Nb5B3 (space group P-1) by r²SCAN → density 7.90 g/cm³, energy above competing phases 35 meV/atom, cohesive energy 6.97 eV/atom, states at Fermi level 0.49 per eV per atom